First-principles data

Formula & Space group & System & Theory & Remark & Result & measured \\
\hline
CdHgSeTe(11-20) surface & P3m1, #156 & 6.6 Å thick film & GGA-PBEsol & - & E_vac − E_CBM 3.8 eV & - \\
GeSi2 & Imm2, #44 & - & GGA-PBE & - & lattice parameter along the a axis 3.937 Å; unit-cell edge length b 11.80 Å; c-axis lattice parameter 5.562 Å; ρ 3.310 g/cm^3; ⟨dNN⟩ 2.389 Å; shortest distance between non-H atoms 2.369 Å & - \\
Ba2LaNbO6 & C2/m & Cl substituting for O (5-fold site), 16.7% Cl & PBEsol0 & doubtful: the moment doesn't fit the electron count, so bands are partly filled on this k-mesh & theoretical width of the largest electronic gap close to EF 3.581 eV; theoretical HOMO-LUMO energy gap ΔEHL 0.000 eV; M_tot per cell 0.629 μ_B; maximum local spin moment 0.453 μ_B & - \\
ScAl3N4 & Pm-3m, #221 & - & GGA-PBE & - & enthalpy of formation -1.2 eV atom⁻¹ & - \\
1T-SnSe2 & P-3m1, #164 & 2D sheet, 4-layer-thick film & HSE06@PBE & - & theoretical Eg 1.1 eV & bulk SnSe2 (P-3m1): band gap = 1.03 eV \\
HgZnSSe & Pmm2, #25 & P dopant on a Se site, 1 out of 8 & r²SCAN & - & energy of substitution 1.7 eV & - \\
Pb2SSe & R-3m, #166 & - & GGA-PBEsol & - & volume 27 Å3/atom & - \\
InGaAlN3 & Cm, #8 & - & HSE & - & theoretical width of the largest electronic gap close to EF 2.060 eV; theoretical HOMO-LUMO energy gap ΔEHL 2.060 eV & - \\
RhCo2(11-20) surface & P-3m1, #164 & 3.9 Å thick film & GGA-PBE & - & average DOS within approximately ±0.2 eV of the Fermi level 1.536 states/eV per atom; spin polarization near the Fermi level -51.63 %; maximum local spin moment 1.976 μ_B & - \\
MnFeGe4 & I422, #97 & - & GGA-PBEsol & - & lattice parameter along the a axis 5.839 Å; c-axis lattice parameter 4.894 Å; ρ 7.987 g/cm^3; ⟨dNN⟩ 2.496 Å; minimum distance between any two atoms 2.447 Å & - \\
InCu3O2 & R-3m, #166 & neutral O vacancy defect, supercell of 24 atoms & GGA-PBEsol & - & average outward breathing displacement of the defect's nearest neighbours -0.042 Å; maximum atomic displacement in the host lattice 1.135 Å & - \\
LiAuO & Cmme, #67 & neutral O vacancy defect, supercell of 24 atoms & HSE06@PBE & - & theoretical width of the largest electronic gap close to EF 2.015 eV; theoretical HOMO-LUMO energy gap ΔEHL 2.015 eV & - \\
TaMoN2 & Pmm2, #25 & neutral interstitial O atom, supercell of 32 atoms & LDA & - & average DOS within approximately ±0.4 eV of the Fermi level 0.392 states/eV per atom & - \\
fcc In(110) surface & - & 6.8 Å thick film & GGA-PBE & - & γ_surf 0.4 J/m² & In (I4/mmm): mean surface energy = 0.63 J/m² (generally measured just below melting point) \\
sinoite (Si2N2O) & - & neutral Si vacancy defect, 30-atom cell, chemical potentials of the pure elements & r²SCAN & - & energy of formation 13.0 eV & - \\
Mg2Cd2ZnHg3Te8 & Cm & - & GGA-PBE & - & theoretical Eg 0.4 eV & - \\